{"formula": "beta-V2O5", "case": "under biaxial strain of +1% in the (001) plane", "xc": "rev-vdW-DF2", "remark": "doubtful", "mean electron mass [electron masses]": 1.08}
{"formula": "C9H11NS3", "sg": "P1", "xc": "TASK", "remark": "doubtful", "mean electron mass [electron masses]": 4.06}